We ran HSE06 on antisite Ga on the N sublattice in hexagonal GaN (charge -1, spin 1/2, about Cs symmetry, nucleus: Ga with 4 N at 1.91 to 1.95 Å, 4.94 Å from the atom with the most spin, mean of 2 alike) (remark: the isotropic part lacks core polarization) and found that its A_iso(⁶⁹Ga) is 32.6 MHz and its anisotropic part (A∥ − a_iso)/2 of the ⁶⁹Ga hyperfine interaction is 2.59 MHz.